DFT results

We ran r²SCAN on Fe5MnTa6 [Immm] and found that its average Bader charge of Ta is 0.81 e, its average Bader charge of Mn is -0.76 e and its average Bader charge of Fe is -0.82 e.
We ran r²SCAN on Ta3Ti3Si4 [Amm2] and found that its C11 is 263 GPa, its C12 is 116 GPa, its C13 is 118 GPa, its C22 is 371 GPa, its C23 is 123 GPa and its C33 is 376 GPa.
When Fe8Mo3Ti [P3m1] is calculated with r²SCAN, the total magnetic moment per atom is 1.7 μB/atom.
We ran r²SCAN on BiPd9Mn2 [P4/mmm] and found that its volume is 16 A^3/atom.
When the 119Sn Mössbauer spectrum of In4Sn3 [R-3m] is calculated with r²SCAN, the average isomer shift relative to CaSnO3 or SnO2 is 2.35 mm/s.
When La6Si2ON [Fm-3m] is calculated with r²SCAN, the electron occupation of the 5d subshell per lanthanum atom is 1.9, the occupied La 5d band centre relative to EF is -2.07 eV, the electron occupation of the 4f subshell per lanthanum atom is 0.2, the occupied La 4f band centre relative to EF is -2.10 eV, the electron occupation of the 3p subshell per silicon atom is 3.0 and the occupied Si 3p band centre relative to EF is -2.00 eV.
When MoMgCa2O6 [P2_1/c] is calculated with r²SCAN, the C11 is 256 GPa, the C12 is 99.9 GPa, the C13 is 92.7 GPa, the C22 is 251 GPa, the C23 is 92.7 GPa and the C33 is 261 GPa.
We ran r2SCAN+U on CdCuGe2O6 [C2/c] and found that its electron occupation of the 4p subshell per germanium atom is 1.0, its Ge 4p-band center vs. VBM (occupied states) is -4.25 eV, its electron occupation of the 2p subshell per oxygen atom is 5.1 and its O 2p-band center vs. VBM (occupied states) is -2.56 eV.
We ran r2SCAN+rVV10 on PaAc2KSe6 [R3] and found that its Vzz(K) is 1.08 ×10²¹ V/m², its EFG asymmetry (K) is 0.00, its unsigned quadrupole coupling constant (QCC) of K is 1.58 MHz, its highest-frequency K NQR line is 0.791 MHz, its Vzz(Pa) is -4.12 ×10²¹ V/m² and its EFG asymmetry (Pa) is 0.00.
We ran r²SCAN on TiIn3Sc3S8 [R-3m] and found that its bulk elastic modulus is 44 GPa.
We ran r²SCAN on Ni2CoTi [I4/mmm] and found that its R at λ = 450 nm is 61 %, its R at λ = 550 nm is 57 %, its R at λ = 633 nm is 59 % and its R at λ = 650 nm is 59 %.
We ran r2SCAN+rVV10 on InTl4Cl5 [I4] and found that its energy separation between the two highest valence bands is 0.50 eV.